Computed values

Compound; Space group; Case; experiment; Method; Remark; Result
AlCoF6; R-3, rhombohedral; -; -; PBEsol; -; formation energy -2.60 eV per atom
Cr3Mo2WB6; C2; on the lattice of Ta3Mo2WB6; -; MACE-MPA-0 (machine-learned potential); -; lowest q = 0 optical phonon frequency ν_opt (minus sign if imaginary) 100.6 cm-1
MoPt3; P63/mmc; -; -; PBEsol; -; lowest q = 0 optical phonon frequency ν_opt (minus sign if imaginary) 76.18 cm-1
GaIn3Sc3N7; R3m, rhombohedral; +0.5% biaxial strain parallel to (0001); -; PBEsol; doubtful; low-frequency dielectric constant 55.5
AlRu6Si; P4/mmm, tetragonal; -; -; r²SCAN; -; lowest q = 0 optical phonon frequency ν_opt (minus sign if imaginary) -65.97 cm-1
CuPt; P6_3/mmc, hexagonal; -; CuPt (hongshiite, R-3m): density = 15.75 g/cm³; PBEsol; -; "a-axis length 2.696 Å; c 8.528 Å; density ρ 16.00 g cm⁻³; mean NN distance 2.640 Å; average distance d_avg from Pt to the 12 nearest atoms 2.668 Å"
Cu4PtIr3; P4/mmm, tetragonal; -; -; PET-OMAD-S (machine-learned potential); -; formation energy 0.16 eV per atom
Al2ZnNiCa; I4mm, tetragonal; -; -; PET-OMat-S (machine-learned potential); -; formation energy -0.37 eV per atom